When B4Al2N3P3 (space group C222) is calculated with GGA-PBEsol, the lowest optical-branch frequency at the BZ center (negative for an imaginary mode) is 181.3 cm-1.
We ran HSE on SrMg4Sc (space group F-43m) (uniaxial strain ε = +1.6% along [110]) (remark: without LO-TO splitting) and found that its highest Γ-point phonon frequency is 315 cm-1.
Measurements on Al2Se3 (α) find a band gap of 3.1 eV. We ran HSE06+D3 on Al2Se3 (dialuminum triselenide) (space group R-3m) and found that its computed E_gap is 1.2 eV.
When MgZn2C3N6 (space group C2/m) is calculated with GGA-PBEsol (remark: doubtful: it relaxed to a cell whose proportions differ from the given one's by over 8%), the computed E_gap is 2.3 eV.